Computed values

r2SCAN+rVV10 gives MgSb2 in I4122 a computed band-gap energy of 1.08 eV.

GW (G0W0@r2SCAN) predicts that neodymium aluminum garnet (Nd3Al5O12) (start: r²SCAN) (remark: 4f levels left out) has a computed band-gap energy of 6.59 eV.

r²SCAN gives Cu3Mn3S8 in R-3m a computed band-gap energy of 0.00 eV.

r²SCAN gives YNi2 in Fd-3m a computed band-gap energy of 0.00 eV.